Computed values

- CdHg4Te5 (I-4m2): PBEsol+D3 (remark: doubtful) elastic constant C44 16.68 GPa, ν_VRH 0.391, longitudinal wave speed cL in a polycrystal 2.942 km/s, aggregate shear-wave velocity VS 1.247 km/s, Debye temperature derived from elastic moduli 129.1 K
- cubic gallium(III) nitride, P_N center, 1 in every 27 substituted: PBE0@PBE calculated maximum bandgap in the neighbourhood of the Fermi energy 3.132 eV, calculated gap between the highest occupied and lowest unoccupied levels 3.132 eV [measured: undoped GaN (zincblende, F-43m): band gap 3.3 eV (0 K, direct)]